At the rev-vdW-DF2 level, Al4InP4Sb [I-4] (remark: doubtful: it includes the strain energy of another functional's geometry) shows a mixing energy relative to In5P4Sb and Al5P4Sb in the I-4 structure of 4.467 meV atom⁻¹.